DFT results

MnFe2AuN (P4/mmm), (001) slab, MnAu-terminated, with Fe2N beneath
functional: DFT (r2SCAN)
vacuum work function: 4.3 eV

Ba(PF6)F (P-1), O substituting for F, Wyck. 2i, x/a = 0.4, y/b = 0.69, z/c = 0.25
functional: DD-RSH-CAM
charge-state transition level (+1/0) referenced to the VBM: 3.85 eV
charge-state transition level (+1/0) under the CBM: 8.95 eV
charge-state transition level (0/−1) referenced to the VBM: 6.03 eV
charge-state transition level (0/−1) under the CBM: 6.77 eV

WMo2O6 (P4_2/mnm), (100) slab, O-terminated, with 2 O beneath, from the bulk band edges
functional: r2SCAN+U
EA: 5.1 eV

NdPS (Pnma), (101) slab, Nd-terminated, with Nd and S beneath, from the bulk band edges
functional: hybrid DFT (HSE06)
remark: 4f levels left out
EA: 3.4 eV